LaSc4Au5 (P4/mmm), (105) surface by r2SCAN+rVV10 → work function φ 3.54 eV
PrPt4B (P6/mmm), (10-12) surface by r2SCAN → work function φ 4.44 eV